LDA gives VScSe2Te2 (space group P-6m2, no. 187) (biaxially strained by -1% in the (0001) plane) a net magnetization of 0.12 Bohr magnetons per atom.